{"formula": "Tb-Ta-Os compound TbTa2Os2", "sg": "I4/mmm, No. 139", "case": "(1 0 5) slab", "xc": "DFT-r2SCAN", "work function [eV]": 3.53}
{"formula": "cubic LaAlO3", "sg": "Pm-3m, No. 221", "xc": "r²SCAN (on a learned potential's structures, which DFT didn't relax again where its forces were small, with any size correction from that potential's own relaxations)", "migration barrier for interstitial Cu along the easiest path [eV]": 1.016}
{"formula": "vanadium chromium carbide VCrC", "sg": "P21212, No. 18", "xc": "DFT-r2SCAN", "remark": "the magnetic order is undecided", "net magnetic moment [μB per atom]": 0.00}
{"formula": "cadmium zinc selenide Cd2ZnSe3", "sg": "Imm2, No. 44", "case": "lithium interstitial", "xc": "a hydrogen-like model (on r²SCAN+rVV10's band mass)", "remark": "a hydrogen-like estimate", "defect's donor level by DD-RSH-CAM, below the conduction-band bottom [eV]": 0.02, "defect's deepest level by DD-RSH-CAM, from the nearer band edge [eV]": 0.02}
{"formula": "Hf2N", "sg": "Pnnm", "case": "neutral N vacancy, N-rich", "xc": "DFT-r2SCAN", "formation energy [eV]": 3.98}
{"formula": "scandium hafnium nitride ScHf5N3", "sg": "C2/m, No. 12", "xc": "DFT-r2SCAN", "remark": "50% if the elements aren't told apart", "share of the equilibrium shape on its main form of face [%]": 22.6}
{"formula": "chalcopyrite BeSnAs2", "sg": "I-42d", "xc": "DFT-HSE06", "theoretical least direct gap [eV]": 1.55}
{"formula": "SbSe", "sg": "P-3m1", "xc": "r²SCAN+rVV10", "shear modulus [GPa]": 21, "Young's modulus [GPa]": 52}
{"formula": "lutetium bismuth aluminum oxide Lu7Bi8AlO32", "sg": "C2, No. 5", "case": "(0 1 -1) slab", "xc": "DFT-r2SCAN", "remark": "may be polar", "surface energy [J/m²]": 1.07}
{"formula": "Sc3Zr2Sb3", "sg": "P63/mcm", "xc": "r²SCAN+rVV10", "elongation of the equilibrium shape": 1, "flatness of the equilibrium shape": 1.04, "share of the equilibrium shape on its main form of face [%]": 45, "mean surface energy of the equilibrium shape [J/m²]": 1.416, "formation energy of a 5 nm particle [eV per atom]": -0.692, "sphericity of the equilibrium shape": 0.95}
{"formula": "BeCr2O4", "sg": "Pnma", "xc": "r²SCAN+U", "shear modulus [GPa]": 127, "Young's modulus [GPa]": 321}
{"formula": "Ta-W compound Ta3W13", "sg": "Amm2, No. 38", "xc": "DFT-r2SCAN", "formation energy [eV per atom]": -0.07}
{"formula": "CuCrO4", "sg": "Cmcm", "xc": "r²SCAN+U", "shear modulus [GPa]": 40, "Young's modulus [GPa]": 104}
{"formula": "rubidium cadmium bromide RbCdBr3", "sg": "C2/c, No. 15", "xc": "DFT-HSE06", "theoretical least direct gap [eV]": 2.51}
{"formula": "Ba3Ga2N4", "sg": "Pnna", "xc": "r²SCAN+rVV10", "formation energy [eV per atom]": -0.79}
{"formula": "Sc-Mn-Pt compound ScMn2Pt9", "sg": "P4/mmm, No. 123", "xc": "DFT-r2SCAN", "energy of the cheapest swap of two unlike atoms [eV]": 0.10}